DFT results

formula  system  method  remark  Bader charge of Hf (ground state) [e]  Bader charge of Hf (with the core hole, counting its charge) [e]
clean monoclinic HfO2(001) surface  surface Hf atom (bonded to 6 O; 0.8 Å below the adsorbate-free surface's top heavy atom) beside intact adsorbed pyridine, coverage 0.95 per nm²  r2SCAN on r2SCAN+rVV10 geometries  the surface is metastable, as it has a lower form; a bond of the surface opens  2.64  2.77